Calculated properties

- Sc2MnZn6 (space group P-3m1, No. 164): r2SCAN ρλ figure of merit along the worst transport axis 27.2 ×10⁻¹⁶ Ω m²
- Rh3AuGe4 (space group Pm, No. 6): r2SCAN ρλ figure of merit along the worst transport axis 48.8 ×10⁻¹⁶ Ω m²
- Fe2Ni3 (space group Fdd2, No. 43): r2SCAN ρλ figure of merit along the worst transport axis 13.1 ×10⁻¹⁶ Ω m², spin polarisation of the current 90 %
- Sc2Ir5GeSi2 (space group P4/mbm): r2SCAN ρλ figure of merit along the worst transport axis 61.9 ×10⁻¹⁶ Ω m²
- SrMg5Si3 (space group Cmcm): r2SCAN ρλ figure of merit along the worst transport axis 605 ×10⁻¹⁶ Ω m²
- MgZn3 (space group P6_3/mmc, No. 194): r2SCAN ρλ figure of merit along the worst transport axis 13.7 ×10⁻¹⁶ Ω m²
- GdCuSi2 (space group Cmcm, No. 63): r2SCAN ρλ figure of merit along the worst transport axis 29.7 ×10⁻¹⁶ Ω m²
- Fe6Ge2B (space group P-62m, No. 189): r2SCAN ρλ figure of merit along the worst transport axis 20.0 ×10⁻¹⁶ Ω m², spin polarisation of the current 61 %